Simulation summary

Q: What does r2SCAN give for NaTl (space group Cmcm) (r2SCAN structure, axes c < b < a)?
A: The product of bulk resistivity and electron mean free path for current along a, with constant mean free path is 31.7 ×10⁻¹⁶ Ω m², the ρλ along the b axis at constant λ is 12.8 ×10⁻¹⁶ Ω m², the ρ₀λ product along c (constant mean free path approximation) is 13.8 ×10⁻¹⁶ Ω m² and the ρ0λ from the directionally averaged conductivity in the constant-mean-free-path approximation is 16.5 ×10⁻¹⁶ Ω m².

Q: What does r2SCAN give for Ba2Mg3Si4 (barium magnesium silicide) (space group C2/m) (structure optimized with r2SCAN, axes chosen so that c > a > b)?
A: The ρ0λ from the directionally averaged conductivity in the constant-mean-free-path approximation is 87.6 ×10⁻¹⁶ Ω m².

Task: estimate the HSE06 result for the Sc-Mg-Ru compound Sc3MgRu2 (space group P4/mmm) (r2SCAN-relaxed structure).
Answer: product of bulk resistivity and electron mean free path for current along a, with constant mean free path 13.0 ×10⁻¹⁶ Ω m², ρ₀λ product along c (constant mean free path approximation) 11.5 ×10⁻¹⁶ Ω m² and ρ0λ from the directionally averaged conductivity in the constant-mean-free-path approximation 12.4 ×10⁻¹⁶ Ω m²

Q: What does LAK give for HfCo6Ge6 (space group P6/mmm) (r2SCAN structure)?
A: The product of bulk resistivity and electron mean free path for current along a, with constant mean free path is 30.9 ×10⁻¹⁶ Ω m², the ρ₀λ product along c (constant mean free path approximation) is 8.00 ×10⁻¹⁶ Ω m² and the ρ0λ from the directionally averaged conductivity in the constant-mean-free-path approximation is 15.8 ×10⁻¹⁶ Ω m².

Task: estimate the r2SCAN result for Pt5AgSi (platinum silver silicide) (space group P4/mmm) (remark: not checked against measurements).
Answer: product of bulk resistivity and electron mean free path for current along a, with constant mean free path 8.50 ×10⁻¹⁶ Ω m², ρ₀λ product along c (constant mean free path approximation) 8.06 ×10⁻¹⁶ Ω m² and direction-averaged ρ₀λ product (constant mean free path approximation) 8.35 ×10⁻¹⁶ Ω m²

Task: estimate the r2SCAN + SOC result for Sc3Ni4Ge4 (space group Immm) (r2SCAN structure, axes a < b < c).
Answer: product of bulk resistivity and electron mean free path for current along a, with constant mean free path 17.5 ×10⁻¹⁶ Ω m², ρλ along the b axis at constant λ 33.5 ×10⁻¹⁶ Ω m², ρ₀λ product along c (constant mean free path approximation) 23.7 ×10⁻¹⁶ Ω m² and ρ0λ from the directionally averaged conductivity in the constant-mean-free-path approximation 23.2 ×10⁻¹⁶ Ω m²

Task: estimate the HSE06 result for C54 titanium digermanide (space group Fddd) (relaxed using the r2SCAN functional, a the shortest axis and c the longest).
Answer: product of bulk resistivity and electron mean free path for current along a, with constant mean free path 13.4 ×10⁻¹⁶ Ω m², ρλ along the b axis at constant λ 15.3 ×10⁻¹⁶ Ω m², ρ₀λ product along c (constant mean free path approximation) 15.4 ×10⁻¹⁶ Ω m² and ρ0λ from the directionally averaged conductivity in the constant-mean-free-path approximation 14.6 ×10⁻¹⁶ Ω m²

Q: What does r2SCAN + SOC give for the Li-Rh-Sn compound LiRhSn4 (space group I4/mcm) (r2SCAN-relaxed structure)?
A: The product of bulk resistivity and electron mean free path for current along a, with constant mean free path is 58.4 ×10⁻¹⁶ Ω m², the ρ₀λ product along c (constant mean free path approximation) is 19.4 ×10⁻¹⁶ Ω m² and the ρ0λ from the directionally averaged conductivity in the constant-mean-free-path approximation is 35.0 ×10⁻¹⁶ Ω m².

Task: estimate the PBEsol result for the Y-Rh-Sn compound Y2Rh3Sn5 (space group Cmc21) (geometry optimized at the r²SCAN level, axis convention a < c < b).
Answer: product of bulk resistivity and electron mean free path for current along a, with constant mean free path 10.7 ×10⁻¹⁶ Ω m², ρλ along the b axis at constant λ 89.2 ×10⁻¹⁶ Ω m², ρ₀λ product along c (constant mean free path approximation) 36.8 ×10⁻¹⁶ Ω m² and ρ0λ from the directionally averaged conductivity in the constant-mean-free-path approximation 22.8 ×10⁻¹⁶ Ω m²

Q: What does r2SCAN + SOC give for the Ti-Pd compound Ti3Pd5 (space group P4/mmm) (r2SCAN-relaxed structure) (remark: the lattice has imaginary phonons at 295 K in one or more functionals)?
A: The product of bulk resistivity and electron mean free path for current along a, with constant mean free path is 11.2 ×10⁻¹⁶ Ω m², the ρ₀λ product along c (constant mean free path approximation) is 30.8 ×10⁻¹⁶ Ω m² and the ρ0λ from the directionally averaged conductivity in the constant-mean-free-path approximation is 14.2 ×10⁻¹⁶ Ω m².

Task: estimate the r2SCAN + SOC result for MnP-type PtGe (space group Pnma) (r2SCAN structure, axes b < a < c).
Answer: product of bulk resistivity and electron mean free path for current along a, with constant mean free path 18.8 ×10⁻¹⁶ Ω m², ρλ along the b axis at constant λ 18.4 ×10⁻¹⁶ Ω m², ρ₀λ product along c (constant mean free path approximation) 20.4 ×10⁻¹⁶ Ω m² and ρ0λ from the directionally averaged conductivity in the constant-mean-free-path approximation 19.2 ×10⁻¹⁶ Ω m²

Q: What does LAK give for indium triphosphide (space group R-3m) (r2SCAN-relaxed structure) (remark: its Fermi surface is small, so slight doping could change this greatly)?
A: The product of bulk resistivity and electron mean free path for current along a, with constant mean free path is 164 ×10⁻¹⁶ Ω m², the ρ₀λ product along c (constant mean free path approximation) is 146 ×10⁻¹⁶ Ω m² and the ρ0λ from the directionally averaged conductivity in the constant-mean-free-path approximation is 157 ×10⁻¹⁶ Ω m².

Q: What does r2SCAN + SOC give for Zr2CuSi4 (zirconium copper silicide) (space group Cmcm) (r2SCAN-optimized geometry with lattice parameters c < a < b)?
A: The product of bulk resistivity and electron mean free path for current along a, with constant mean free path is 17.2 ×10⁻¹⁶ Ω m², the ρλ along the b axis at constant λ is 51.7 ×10⁻¹⁶ Ω m², the ρ₀λ product along c (constant mean free path approximation) is 20.7 ×10⁻¹⁶ Ω m² and the ρ0λ from the directionally averaged conductivity in the constant-mean-free-path approximation is 23.8 ×10⁻¹⁶ Ω m².

Task: estimate the PBEsol result for LaCu2Ge2 (lanthanum copper germanide) (space group I4/mmm) (r2SCAN-relaxed structure).
Answer: product of bulk resistivity and electron mean free path for current along a, with constant mean free path 17.0 ×10⁻¹⁶ Ω m², ρ₀λ product along c (constant mean free path approximation) 13.0 ×10⁻¹⁶ Ω m² and ρ0λ from the directionally averaged conductivity in the constant-mean-free-path approximation 15.4 ×10⁻¹⁶ Ω m²

Task: estimate the LAK result for LaOs2B2 (lanthanum osmium boride) (space group Fddd) (relaxed using the r2SCAN functional, a the shortest axis and c the longest).
Answer: product of bulk resistivity and electron mean free path for current along a, with constant mean free path 46.1 ×10⁻¹⁶ Ω m², ρλ along the b axis at constant λ 19.7 ×10⁻¹⁶ Ω m², ρ₀λ product along c (constant mean free path approximation) 22.0 ×10⁻¹⁶ Ω m² and ρ0λ from the directionally averaged conductivity in the constant-mean-free-path approximation 25.4 ×10⁻¹⁶ Ω m²

Task: estimate the LAK result for Ca2Os3B5 (calcium osmium boride) (space group C2) (r2SCAN-relaxed structure, b < c < a).
Answer: ρ0λ from the directionally averaged conductivity in the constant-mean-free-path approximation 25.4 ×10⁻¹⁶ Ω m²

Q: What does PBEsol give for perovskite PdLaO3 (r2SCAN-optimized geometry with lattice parameters c < a < b)?
A: The product of bulk resistivity and electron mean free path for current along a, with constant mean free path is 13.8 ×10⁻¹⁶ Ω m², the ρλ along the b axis at constant λ is 47.6 ×10⁻¹⁶ Ω m², the ρ₀λ product along c (constant mean free path approximation) is 15.3 ×10⁻¹⁶ Ω m² and the ρ0λ from the directionally averaged conductivity in the constant-mean-free-path approximation is 18.9 ×10⁻¹⁶ Ω m².

Q: What does PBEsol give for Pb2P3O10 (space group Cm) (r2SCAN-optimized geometry with lattice parameters c < a < b)?
A: The ρ0λ from the directionally averaged conductivity in the constant-mean-free-path approximation is 42.2 ×10⁻¹⁶ Ω m².

Q: What does r2SCAN give for the Ru-Al compound RuAl6 (space group Cmcm) (structure optimized with r2SCAN, axes chosen so that c > a > b)?
A: The product of bulk resistivity and electron mean free path for current along a, with constant mean free path is 66.0 ×10⁻¹⁶ Ω m², the ρλ along the b axis at constant λ is 17.0 ×10⁻¹⁶ Ω m², the ρ₀λ product along c (constant mean free path approximation) is 21.3 ×10⁻¹⁶ Ω m² and the ρ0λ from the directionally averaged conductivity in the constant-mean-free-path approximation is 24.8 ×10⁻¹⁶ Ω m².

Q: What does r2SCAN + SOC give for B20 AlPt (remark: not checked against measurements)?
A: The ρ₀λ product (constant mean free path approximation) is 39.2 ×10⁻¹⁶ Ω m².